With HSE, we obtain for Zr<sub>5</sub>Ga<sub>3</sub>(1 0 1) surface (space group I4/mcm) (9.5 Å film) a density of states N(E) averaged over approximately E<sub>F</sub> ± 0.2 eV of 0.770 states/eV per atom.
Calculations on MnP-type VS with OFR2 yield a density of states N(E) averaged over approximately E<sub>F</sub> ± 0.2 eV of 0.911 states/eV per atom.
Calculations on the (100) surface of Hf8Al (space group I4/mmm) (9.4 Å film) with r²SCAN yield a density of states N(E) averaged over approximately E<sub>F</sub> ± 0.2 eV of 1.040 states/eV per atom.
With r2SCAN+SOC, we obtain for the (10-10) surface of Ti2TaZn6 (space group P6/mmm) (6.3 Å film) a density of states N(E) averaged over approximately E<sub>F</sub> ± 0.2 eV of 1.049 states/eV per atom.
With BEEF-vdW, we obtain for the (101) surface of Ti2MoGa2 (space group P4/mbm) (12.1 Å film) a density of states N(E) averaged over approximately E<sub>F</sub> ± 0.2 eV of 0.741 states/eV per atom.
Calculations on ScAu<sub>4</sub> (space group I4/m) with OFR2 yield a density of states N(E) averaged over approximately E<sub>F</sub> ± 0.2 eV of 0.286 states/eV per atom.
Calculations on the (10-11) surface of Fe2Sb3 (space group R-3c) (10.4 Å film) with r²SCAN yield a density of states N(E) averaged over approximately E<sub>F</sub> ± 0.2 eV of 0.606 states/eV per atom, a spin polarization near the Fermi level of -21.78 % and a highest spin moment of any atom of 2.611 μ_B.
Calculations on a (110)-oriented film of TiMoC (about 8 Å thick) with r²SCAN yield a density of states N(E) averaged over approximately E<sub>F</sub> ± 0.2 eV of 0.595 states/eV per atom.
Calculations on the (11-20) surface of FeCo7 (space group P-6m2) (3.7 Å film) with HISS (remark: doubtful: the cells may differ in a second way, such as a distortion that only some of them made, so their differences needn't come from the stated change) yield a density of states N(E) averaged over approximately E<sub>F</sub> ± 0.2 eV of 0.132 states/eV per atom.
With r²SCAN, we obtain for the (110) surface of Cr2Co (space group I4/mmm) (8.5 Å film) a density of states N(E) averaged over approximately E<sub>F</sub> ± 0.2 eV of 1.046 states/eV per atom.
Calculations on the (11-20) surface of Mg4RhAu2Ag (space group R-3m) (9.1 Å film) with HSE (remark: doubtful) yield a density of states N(E) averaged over approximately E<sub>F</sub> ± 0.2 eV of 0.398 states/eV per atom.
Calculations on Ru<sub>2</sub>PtAg(11-20) surface (space group R3m) (5.4 Å film) with GGA-PBEsol yield a density of states N(E) averaged over approximately E<sub>F</sub> ± 0.2 eV of 1.214 states/eV per atom.
With r²SCAN, we obtain for WIr<sub>2</sub>Al<sub>8</sub>(0 0 1) surface (space group Immm) (5.5 Å film) a density of states N(E) averaged over approximately E<sub>F</sub> ± 0.2 eV of 0.546 states/eV per atom.
With rVV10, we obtain for Pt3Se4Te2 (space group Cm) a density of states N(E) averaged over approximately E<sub>F</sub> ± 0.2 eV of 0.343 states/eV per atom.
With MS1, we obtain for Y<sub>3</sub>Co(1 0 0) surface (space group Pnma) (3.4 Å film) a density of states N(E) averaged over approximately E<sub>F</sub> ± 0.2 eV of 1.089 states/eV per atom.
With MS-B86bl, we obtain for Rb<sub>2</sub>TcBr<sub>2</sub>I<sub>4</sub> (space group C2/m) a density of states N(E) averaged over approximately E<sub>F</sub> ± 0.2 eV of 1.371 states/eV per atom.
Calculations on PdCuSn(0 0 1) surface (space group I4/mmm) (20.3 Å film) with OFR2 (remark: doubtful) yield a density of states N(E) averaged over approximately E<sub>F</sub> ± 0.2 eV of 0.448 states/eV per atom.
Calculations on PdCu<sub>3</sub>(10-10) surface (space group P6<sub>3</sub>/mmc) (9.0 Å film) with r²SCAN yield a density of states N(E) averaged over approximately E<sub>F</sub> ± 0.2 eV of 0.273 states/eV per atom.
With MS2, we obtain for the (100) surface of rutile CrO2 (space group P42/mnm) (11.0 Å film) a density of states N(E) averaged over approximately E<sub>F</sub> ± 0.2 eV of 0.239 states/eV per atom, a spin polarization near the Fermi level of 100 % and a highest spin moment of any atom of 2.168 μ_B.
Calculations on Sc<sub>2</sub>RhGeSi(0 0 1) surface (space group C2/m) (8.4 Å film) with GGA-PBEsol yield a density of states N(E) averaged over approximately E<sub>F</sub> ± 0.2 eV of 0.550 states/eV per atom.
Calculations on BaLa<sub>2</sub>Co (space group P-3m1) with DFT-LDA yield a density of states N(E) averaged over approximately E<sub>F</sub> ± 0.2 eV of 1.061 states/eV per atom and a mean magnitude of the group velocity on the Fermi surface of 2.502 10⁵ m/s.
With HSE, we obtain for a (001)-oriented film of Au<sub>2</sub>Ga<sub>5</sub> (about 10 Å thick (on the ordered crystal's own axes), with Hg for the outermost Au) a density of states N(E) averaged over approximately E<sub>F</sub> ± 0.2 eV of 0.295 states/eV per atom.
Calculations on Nb<sub>4</sub>Mo<sub>3</sub>Cr(1 1 0) surface (space group P4/mmm) (9.0 Å film) with SOGGA (remark: doubtful) yield a density of states N(E) averaged over approximately E<sub>F</sub> ± 0.2 eV of 0.892 states/eV per atom.
Calculations on Ti<sub>4</sub>MoN<sub>4</sub>(0 0 1) surface (space group I4/m) (8.4 Å film) with r²SCAN yield a density of states N(E) averaged over approximately E<sub>F</sub> ± 0.2 eV of 0.458 states/eV per atom.
With HSE12s, we obtain for a (10-10) film of Sc3Ga (about 11 Å thick, with Fe for the outermost Sc) a density of states N(E) averaged over approximately E<sub>F</sub> ± 0.2 eV of 0.464 states/eV per atom, a spin polarization near the Fermi level of 5.11 % and a highest spin moment of any atom of 3.354 μ_B.
Calculations on a (001) film of Ir2Rh (about 11 Å thick, with Au for the outermost Rh) with HSE yield a density of states N(E) averaged over approximately E<sub>F</sub> ± 0.2 eV of 0.881 states/eV per atom.
Calculations on the (001) surface of Zr2MoGe6 (space group C222) (20.6 Å film) with r2SCAN+SOC (remark: doubtful) yield a density of states N(E) averaged over approximately E<sub>F</sub> ± 0.2 eV of 0.382 states/eV per atom.
With GGA-PBEsol, we obtain for Ir<sub>2</sub>Co<sub>5</sub>(11-20) surface (space group R-3m) (3.9 Å film) a density of states N(E) averaged over approximately E<sub>F</sub> ± 0.2 eV of 1.600 states/eV per atom, a spin polarization near the Fermi level of -45.79 % and a highest spin moment of any atom of 1.930 μ_B.
With r²SCAN, we obtain for HfZrPd<sub>4</sub>In<sub>2</sub>(11-20) surface (space group P-6m2) (11.2 Å film) a density of states N(E) averaged over approximately E<sub>F</sub> ± 0.2 eV of 0.671 states/eV per atom.
With vdW-DF2, we obtain for V<sub>7</sub>Ge (space group I4/mmm) a density of states N(E) averaged over approximately E<sub>F</sub> ± 0.2 eV of 1.454 states/eV per atom.
With SCAN+rVV10, we obtain for La<sub>3</sub>Rh<sub>2</sub>In<sub>3</sub>(10-10) surface (space group P-62m) (19.8 Å film) a density of states N(E) averaged over approximately E<sub>F</sub> ± 0.2 eV of 0.634 states/eV per atom.
Calculations on the (11-20) surface of Sc2AuGa3 (space group P3m1) (10.8 Å film) with r2SCAN-L yield a density of states N(E) averaged over approximately E<sub>F</sub> ± 0.2 eV of 0.555 states/eV per atom.